- triclinic Ta8PdPt [P-1]: rev-vdW-DF2 (remark: doubtful: it includes the strain energy of another functional's geometry) ΔH_mix relative to Ta4Pt (I4/m) and Ta4Pd (I4/m) -1.545 meV/atom